Simulation summary

non-crystalline HfO2 carrying OH at 6.7 nm⁻², recoil ejection of O from the surface, kick along the outward normal to the O atom, which has 3 O-Hf bonds to the surface and lies 3.17 Å below the highest atom, 1.19 nm² cell at 0 K / r²SCAN (remark: a learned potential made the glass) / average O-Hf bond length to the surface before the kick 2.17 Å / pre-kick Bader charge of the kicked O -1.32 e / average QTAIM charge of the Hf atoms directly bonded to it before the impulse 2.64 e